{"compound": "monoclinic Ag4GaSn", "space_group": "C2/m", "system": "neutral B interstitial, 24-atom host supercell, chemical potentials taken from the elemental phases", "method": "SevenNet-l3i5 (machine-learned potential)", "ΔE_f [eV]": 1.61}
{"compound": "Ga6Ge5", "space_group": "R-3c", "system": "neutral Ge vacancy (6-fold site), 44-atom cell, Ga-rich", "method": "DFT (LDA)", "remark": "doubtful: it includes the strain energy of another functional's geometry", "ΔE_f [eV]": 1.50}
{"compound": "trigonal Ti6N2O", "space_group": "P-31m", "system": "neutral vacancy on the N sublattice, 27-atom host supercell, chemical potentials taken from the elemental phases", "method": "OFR2", "remark": "doubtful: it includes the strain energy of another functional's geometry", "ΔE_f [eV]": 4.42}
{"compound": "tetragonal LaRuNAs", "space_group": "P4/nmm", "system": "neutral vacancy on the N sublattice, 32-atom host supercell, chemical potentials taken from the elemental phases", "method": "TM", "remark": "doubtful: it includes the strain energy of another functional's geometry", "ΔE_f [eV]": 1.15}
{"compound": "Zr3Pd4Sb4", "space_group": "P1", "system": "neutral Zr interstitial, 33-atom cell, from the pure elements", "method": "MACE-MPA-0 (machine-learned potential)", "ΔE_f [eV]": -1.67}
{"compound": "tetragonal Mg6YTi", "space_group": "P4/mmm", "system": "neutral Ti on the Y site, 32-atom host supercell, chemical potentials taken from the elemental phases", "method": "SevenNet-l3i5 (machine-learned potential)", "ΔE_f [eV]": 0.92}
{"compound": "TaPd6Te", "space_group": "P4/mmm", "system": "neutral Te vacancy, 32-atom cell, from the pure elements", "method": "MACE-MPA-0 (machine-learned potential)", "ΔE_f [eV]": 1.21}
{"compound": "tetragonal Mn2Fe3Ni3", "space_group": "P4mm", "system": "neutral vacancy on the Mn sublattice (next to 4 Fe and 8 Ni), 32-atom host supercell, chemical potentials taken from the elemental phases", "method": "DFT (r2SCAN)", "ΔE_f [eV]": 2.54}